DFT results

When Ca2Sn3O8 [C2/m] (at 15 GPa) is calculated with HSE, the calculated minimum direct band gap is 5.222 eV.
When NTaTi₃ [Pm3̄m] is calculated with vdW-DF-cx, the average volume per atom is 14.2 A^3/atom.
We ran GGA-PBEsol on LiBa4CuC2O10 [I-42m] and found that its ε_s is 16.7.
When PtS₆SnZr [P3m1] (shear strain of +2.25% between the [112̄0] and [11̄00] directions) is calculated with r2SCAN+D3(BJ), the E(ε) − E(0) is 2.056 meV per atom and the shearing stress is 1.370 GPa.
We ran GW (G0W0@r2SCAN) on Cs₄PbSb₄Sn₃ [P3m1] ((101̄0) plane strained biaxially by -0.8%) and found that its calculated minimum direct band gap is 0.517 eV.
We ran r²SCAN on As₃Be₄Cs [P4/mmm] and found that its direction-averaged hole mass m_h (harmonic mean) is 0.281 m_e, its G_VRH is 37.21 GPa, its Hill Young's modulus E_H is 89.32 GPa, its second-order elastic constant C11 is 135.8 GPa and its second-order elastic constant C12 is 7.41 GPa.
We ran GGA-PBEsol on Ga2TaNbO8 [Cm] and found that its ε_s is 14.9.
When CSc₆Sn₂ [P3̄m1] is calculated with r²SCAN, the average volume per atom is 20.7 A^3/atom.
We ran HSE on LaPdRhTi₂ [I4mm] and found that its second-order elastic constant C33 is 138.9 GPa, its second-order elastic constant C44 is 24.07 GPa, its ν_VRH is 0.361, its v_L (polycrystal) is 4.646 km/s, its speed of sound (shear waves, polycrystal) is 2.169 km/s and its Debye temperature Θ_D from the average sound velocity is 266.8 K.
When BiCsLi₄RbSb [Pmm2] (pressure: 8 GPa) is calculated with HSE, the cell parameter a is 4.517 Å, the length of lattice vector b is 6.898 Å, the cell length c is 6.107 Å, the density is 5.033 g/cm^3, the average nearest-neighbor distance is 2.800 Å and the minimum first-shell distance around Rb is 3.246 Å.
We ran HISS on CNi₂ [Pnnm] and found that its average volume per atom is 9.2 A^3/atom.
When BInSb₂ [P4̄m2] is calculated with WC, the calculated energy gap is 0.00 eV.
When Be2Pb5S4Se3 [R3m] is calculated with PET-OMat-S (machine-learned potential) (remark: doubtful: it relaxed to a cell whose proportions differ from the given one's by over 8%), the formation enthalpy is -0.41 eV per atom.
We ran r²SCAN on ordered Mg₀.₇₅Zn₀.₂₅Se₀.₅Te₀.₅ [R3m] and found that its average volume per atom is 28.7 A^3/atom.
When CoPt₈ [I4/mmm] ((001) plane strained biaxially by -0.75%) is calculated with SevenNet-0 (machine-learned potential), the lowest zone-center optical phonon frequency (negative if imaginary) is 47.40 cm^-1.
We ran SG4 on ordered Ga₀.₅Al₀.₅As₀.₅Sb₀.₅ [Pmm2] ((001) plane strained biaxially by -0.8%) (remark: doubtful: the gap is so narrow that the bands may be crossed or inverted) and found that its calculated minimum direct band gap is 0.267 eV.
We ran DFT-LDA on SrLaZn2Sb2 [P-3m1] (on the lattice of SrLaCu2Sb2) and found that its average DOS within approximately ±0.2 eV of the Fermi level is 0.561 states/eV per atom.
When MgTa₂Zr [P4mm] is calculated with WC, the average DOS within approximately ±0.2 eV of the Fermi level is 0.948 states/eV per atom.
When AgPtTi₄ [Cmmm] is calculated with r²SCAN, the lowest zone-center optical phonon frequency (negative if imaginary) is 81.10 cm^-1.
We ran HISS+SOC on B₅N₄P [Imm2] and found that its calculated energy gap is 1.93 eV.
We ran SOGGA on CFe₂Ga₂Y [P4/mmm] ((001) plane strained biaxially by +3%) and found that its lowest zone-center optical phonon frequency (negative if imaginary) is 134.2 cm^-1.
We ran GGA-PBEsol on Ba₄BiOP [I4mm] (shear strain of +0.75% between the [100] and [001] directions) and found that its lowest zone-center optical phonon frequency (negative if imaginary) is 25.24 cm^-1.
When CGaW₂ [P6₃/mmc] (pressure: 4.5 GPa) is calculated with HSE (remark: without LO-TO splitting), the highest optical phonon frequency at Γ is 677 cm^-1.
When F₆SrZr [Fm3̄m] is calculated with r2SCAN0, the calculated minimum direct band gap is 10.63 eV.